Computed values

We ran MACE-MPA-0 (machine-learned potential) on TiNi3 (P63/mmc) and found that its cell volume per atom is 11.8 Å^3/atom.